Simulation summary

a Si dangling bond (backed by two Si and one O) near the interface of HfO2/nitrided SiO2 on Si(001), 0.4 Å into the Si from interface 4, the lower (001) face of Si against SiO2, total charge 0, reaction: Si• + H2 → Si-H + H by r2SCAN (remark: one path at one site in one model; the same calculation in HSE06 missed its lab check) -> ΔE of reaction, isolated reactants to isolated products 1.01 eV
Ga dangling-bond centre with two As and one O neighbours near the interface of Al2O3 and cation-terminated In0.5Ga0.5As(001), 0.5 Å into the In0.5Ga0.5As from interface 1, the upper cation-terminated (001) face of In0.5Ga0.5As against Al2O3, total charge 0, reaction: Ga• + HCl → Ga-Cl + H by r2SCAN+rVV10 (remark: one path at one site in one model; an end point may not be fully relaxed; not checked against measurements) -> ΔE of reaction, isolated reactants to isolated products 0.26 eV